First-principles data

| compound | symmetry | case | theory | result |
|---|---|---|---|---|
| IrZnMg₂O₆ | R3, No. 146 | - | r2SCAN shifted to the HSE06 gap | computed excess of the optical onset over the energy gap 0.16 eV; threshold energy for direct absorption of 10 per micrometer 2.20 eV; linear absorption coefficient (direct transitions, 589 nm) 4.3 per μm; η_max of an ideal 0.5 μm thick solar cell (direct transitions only) 20.3 % |
| SnPd₂Si | P2₁/m, No. 11 | Mössbauer hyperfine parameters of 119Sn | r2SCAN | Sn isomer shift δ (vs. CaSnO₃ or SnO₂) 2.03 mm/s; quadrupole splitting ΔEQ of Sn 0.56 mm/s; principal component of the electric field gradient at the tin site -6.64 ×10²¹ V/m²; electric field gradient asymmetry η at the tin nucleus 0.26 |
| GaAgI₄ | I4̄, No. 82 | - | r2SCAN+rVV10 shifted to the HSE06 gap | n⊥c (λ = 589 nm) 2.22; nc(589 nm) 2.23 |
| Au₄Cu₂Sr | I4/mmm, No. 139 | - | r2SCAN | average volume of strontium atoms by Bader partitioning 16.2 Å^3; average volume of copper atoms by Bader partitioning 13.2 Å^3; average volume of gold atoms by Bader partitioning 21.6 Å^3 |
| In₃ZnLa₈ | Cmc2₁, No. 36 | - | r2SCAN | average volume of lanthanum atoms by Bader partitioning 28.8 Å^3; average volume of zinc atoms by Bader partitioning 31.9 Å^3; average volume of indium atoms by Bader partitioning 40.7 Å^3 |
| Ga₄CdAs₄Se | R3m, No. 160 | - | r2SCAN | bandgap (r2SCAN, SOC not included) 0.75 eV |
| LaMg3Ag4 | R-3m | - | r2SCAN | wavelength of the dip in reflectivity 480 nm; reflectivity at the dip 63 % |
| CuTi₅Sb₃ | P6₃/mcm, No. 193 | - | r2SCAN | color coordinate L* 74; a* (CIELAB colour) 1; CIELAB b* 8; chroma C* 8 |
| Sr2SnSi2 | Cmmm | - | r2SCAN | electronic density of states at the Fermi level N(EF) 0.30 per eV per atom |
| Na₃KF₄ | Cmmm, No. 65 | - | r2SCAN | average net Bader charge per K atom 0.85 e; average net Bader charge per Na atom 0.90 e; average net Bader charge per F atom -0.88 e |
| Ag₆InO₁₁N | Fmm2, No. 42 | - | r2SCAN | electronic density of states at the Fermi level N(EF) 0.35 per eV per atom |
| NbInBaO₅ | C2/c, No. 15 | - | HSE06 | computed minimum direct band gap 4.07 eV; computed fundamental gap including spin–orbit effects 4.07 eV |